Simulation summary

Within PET-MAD-S 1.6 (machine-learned potential), Cd2HgZnSe3S [Pmm2] (+2.4% biaxial strain in the (001) plane, other dimensions held) is found to have an energy relative to the unstrained cell of 9.936 meV/atom and a mean in-plane stress, positive in tension of 2.380 GPa.
Within DFT (PBEsol), GaSn₂CuO₄ [C2/m, no. 12] (uniaxial strain ε = +2% along [001]) is found to have an energy relative to the unstrained cell of 2.887 meV/atom and a uniaxial stress, positive in tension of 3.317 GPa.
2H-stannic sulfide [P3̄m1, no. 164] (under +1.5% shear between [0001] and [112̄0]) was studied in DFT-LDA (remark: doubtful: it relaxed to a cell whose proportions differ from the given one's by over 8%), where its energy relative to the unstrained cell equals 0.258 meV/atom and its shear stress equals 0.238 GPa.
Within MACE-MPA-0 (machine-learned potential), Ga₂ZnMgBa [I4̄m2, no. 119] (uniaxial strain ε = +2% along [110]) is found to have an energy relative to the unstrained cell of 1.268 meV/atom and a uniaxial stress, positive in tension of 0.829 GPa.
Zr2TaNbO8F2 [P2] (+1.5% biaxial strain in the (001) plane) was studied in r²SCAN+D3(BJ)-ATM, where its energy relative to the unstrained cell equals 5.904 meV/atom and its mean in-plane stress, positive in tension equals 4.634 GPa.
Within SCAN+rVV10, MgSe [R3m] (+1% uniaxial strain along [1-100]) is found to have an energy relative to the unstrained cell of 0.360 meV/atom and a uniaxial stress, positive in tension of 0.483 GPa.
AgLuFr₂Br₆ [Fm3̄m, no. 225] (+1.5% [110] uniaxial strain, lateral dimensions fixed) was studied in r2SCAN meta-GGA, where its energy relative to the unstrained cell equals 0.920 meV/atom and its uniaxial stress, positive in tension equals 0.536 GPa.
Fe₂YGeSi [I4mm, no. 107] ((001) biaxial strain, ε∥ = +1.5%, ε⊥ = 0) was studied in MACE-MPA-0 (machine-learned potential), where its energy relative to the unstrained cell equals 4.683 meV/atom and its mean in-plane stress, positive in tension equals 3.123 GPa.
GaAgMg₂Se₄ [I4̄2m, no. 121] (under +2.25% shear between [100] and [001]) was studied in SevenNet-0+D3(BJ) (machine-learned potential), where its energy relative to the unstrained cell equals 0.809 meV/atom and its shear stress equals 0.455 GPa.
ordered SrS₀.₅Se₀.₅ [P4/mmm, no. 123] (biaxially strained by -0.75% in the (110) plane) was studied in PET-OMat-S+D3(BJ) (machine-learned potential), where its energy relative to the unstrained cell equals 1.273 meV/atom and its mean in-plane stress, positive in tension equals -0.975 GPa.
Within BEEF-vdW, HgGeS [P3m1, no. 156] (biaxially strained by -1.2% in the (0001) plane) is found to have an energy relative to the unstrained cell of 1.593 meV/atom and a mean in-plane stress, positive in tension of -0.652 GPa.
Within MACE-MPA-0 (machine-learned potential), silver aluminium diselenide [P3m1, no. 156] (uniaxial strain ε = +1.5% along [11̄00]) is found to have an energy relative to the unstrained cell of 0.602 meV/atom and a uniaxial stress, positive in tension of 0.541 GPa.
Within DFT (PBEsol), Sr₂CN₂F₂ [P3̄m1, no. 164] (uniaxial strain ε = +0.5% along [11̄00]) is found to have an energy relative to the unstrained cell of 0.090 meV/atom and a uniaxial stress, positive in tension of 0.351 GPa.
Within DFT (PBEsol), RbCdCl3 [P63/mmc] (-0.75% biaxial strain in the (10-10) plane) is found to have an energy relative to the unstrained cell of 0.347 meV/atom and a mean in-plane stress, positive in tension of -0.265 GPa.
Bi₂GeO₅ [Cmc2₁, no. 36] (biaxially strained by -0.75% in the (100) plane) was studied in DFT (PBEsol), where its energy relative to the unstrained cell equals 0.561 meV/atom and its mean in-plane stress, positive in tension equals -0.847 GPa.
GaInS₃ [Cmc2₁, no. 36] (-3% [100] uniaxial strain, lateral dimensions fixed) was studied in MACE-MPA-0+D3(BJ) (machine-learned potential), where its energy relative to the unstrained cell equals 7.685 meV/atom and its uniaxial stress, positive in tension equals -3.879 GPa.
Al₂In₅P₄As₃ [R3m, no. 160] (biaxially strained by +0.8% in the (0001) plane) was studied in GFN1-xTB (tight binding), where its energy relative to the unstrained cell equals 1.092 meV/atom and its mean in-plane stress, positive in tension equals 0.843 GPa.
Within PET-MAD-S 1.6 (machine-learned potential), NaSrAlH6 [F-43m] (+3% shear strain between [001] and [110]) is found to have an energy relative to the unstrained cell of 0.823 meV/atom and a shear stress of 0.821 GPa.
Within r²SCAN+D3(BJ)-ATM, Mg₂SO [Cmmm, no. 65] (under +5.4% shear between [010] and [100]) is found to have an energy relative to the unstrained cell of 2.224 meV/atom and a shear stress of 0.781 GPa.
AlB2P2As [I-4m2] (-1% biaxial strain in the (001) plane) was studied in r2SCAN meta-GGA, where its energy relative to the unstrained cell equals 2.504 meV/atom and its mean in-plane stress, positive in tension equals -2.628 GPa.
gamma-InSe [R3m] (-3% uniaxial strain along [1-100]) was studied in PBEsol+D3(BJ), where its energy relative to the unstrained cell equals 4.391 meV/atom and its uniaxial stress, positive in tension equals -1.651 GPa.
Within rev-vdW-DF2, NiTiGe [Pnma, no. 62] (biaxially strained by +0.75% in the (001) plane) is found to have an energy relative to the unstrained cell of 1.188 meV/atom and a mean in-plane stress, positive in tension of 1.935 GPa.
Within DFT-LDA, 1T-stannic selenide (uniaxial strain ε = +1.5% along [112̄0]) is found to have an energy relative to the unstrained cell of 1.579 meV/atom and a uniaxial stress, positive in tension of 1.353 GPa.
Within rVV10, Sn₂ZrS₄Se₂ [Cm, no. 8] ((010) biaxial strain, ε∥ = +1.5%, ε⊥ = 0) is found to have an energy relative to the unstrained cell of 2.548 meV/atom and a mean in-plane stress, positive in tension of 1.048 GPa.